When a P–H defect pair (P_Si–H_i) in 4H-SiC (4H polytype, charge +1, spin 1/2, on the hexagonal site of Si, about C3v symmetry, nucleus: C with 1 H at 1.09 Å and 3 Si at 1.86 Å, 2.84 Å from the atom with the most spin) is calculated with r2SCAN on HSE06 geometries (remark: this charge is never the stable one; in a test radical the isotropic part was over 25% off the all-electron value), the isotropic ¹³C hyperfine coupling constant is 27.1 MHz and the ¹³C anisotropic hyperfine parameter b (A∥ = a + 2b) is 6.77 MHz.